| Crystal | Space group | Case | Method | Work function φ [eV] |
|---|---|---|---|---|
| Zr2NbAg | P4/mmm, #123 | (110) surface plane, 4.8 Å film | r²SCAN+D3(BJ) | 3.9 |